With PBE+D3(BJ), we obtain for AlB3N4 in Pmm2 (at 3 GPa) a longest distance from B to its first shell of neighbours of 1.575 Å and a change in volume of -7.366 %.
With DFT-PBEsol, we obtain for FeNiB2 in Pmc21 (+1.6% uniaxial strain parallel to [010]) a longest distance from B to its first shell of neighbours of 2.163 Å and a mean transverse strain of -0.501 %.